{"compound": "V12Si3P", "space_group": "Pmmm", "method": "r²SCAN", "elastic constant (C44) [GPa]": 88.9, "elastic constant (C55) [GPa]": 90.0, "elastic constant (C66) [GPa]": 84.4}